When C on O's site in monoclinic HfO2 (space group P21/c) (charge +1, spin 1/2, on the O site with 3 Hf at a mean 2.08 Å, about C1 symmetry, nucleus: Hf with 7 O at 2.04 to 2.24 Å, 3.14 Å from the atom with the most spin) is calculated with DD-PBE0 on HSE06 geometries (remark: the isotropic part lacks core polarization), the isotropic ¹⁷⁷Hf hyperfine coupling a is 26.2 MHz and the axial ¹⁷⁷Hf hyperfine coupling b (A∥ = a + 2b) is 1.76 MHz.